HSE06 hybrid DFT run on cubic BN (space group #216), antisite B on the N sublattice, charge -1, spin 1/2, about C3v symmetry, nucleus: N with 4 B at 1.54 to 1.59 Å, 2.51 Å from the atom with the most spin, mean of 3 alike finished: l = 1 component of the spin population in the atom's PAW sphere = 0.025 electrons
HSE06 hybrid DFT run on zinc-blende GaP (space group F-43m), O on P's site next to interstitial H, charge +1, spin 1/2, about Cs symmetry, nucleus: O with 1 H at 0.99 Å and 2 Ga at 2.03 to 2.04 Å, part of the defect, 3.17 Å from the atom with the most spin (remark: this charge is never the stable one) finished: l = 1 component of the spin population in the atom's PAW sphere = 0.050 electrons
HSE06 hybrid DFT run on C-type Y2O3, complex of Y-site Ge and the H interstitial, charge +1, spin 1/2, on the Y site with 6 O at a mean 2.28 Å, about C1 symmetry, nucleus: O with 3 Y at 2.23 to 2.25 Å, 2.59 Å from the atom with the most spin (remark: this charge is never the stable one) finished: l = 1 component of the spin population in the atom's PAW sphere = 0.062 electrons
HSE06 hybrid DFT run on wurtzite GaN (space group P63mc), interstitial W, charge +2, spin 1, about Cs symmetry, nucleus: N with 4 Ga at 1.99 to 2.00 Å and 1 W at 2.54 Å, 2.54 Å from the atom with the most spin finished: l = 1 component of the spin population in the atom's PAW sphere = 0.033 electrons